DFT results

With r2SCAN+rVV10, we obtain for F3NaSc (space group Cmcm, #63) a theoretical density of 3.25 g/cm3 and an energy of cohesion of 4.98 eV per atom.
With DFT-r2SCAN, we obtain for pyrochlore holmium digermanate a theoretical density of 8.10 g/cm3 and a decomposition energy (negative if stable) of -52 meV atom⁻¹.